DFT results

r²SCAN+U run on Fe2TiO6 [P312] finished: maximum local magnetic moment = 4.00 μB, saturation magnetization = 0.00 T, energy by which FM order is favored over the best competing order = -22 meV per magnetic atom
PBE run on CuCd2(PO4)2 [P-1] finished: maximum local magnetic moment = 0.62 μB, saturation magnetization = 0.00 T, energy by which FM order is favored over the best competing order = -1 meV per magnetic atom
r2SCAN run on V2FePt3 [C2/m] finished: maximum local magnetic moment = 3.19 μB, saturation magnetization = 0.00 T, absolute value of the spin polarization at EF = 0.0 %
r²SCAN+U run on Cu4Fe5O9 [Pm] finished: maximum local magnetic moment = 3.99 μB, saturation magnetization = 0.06 T, energy by which FM order is favored over the best competing order = -25 meV per magnetic atom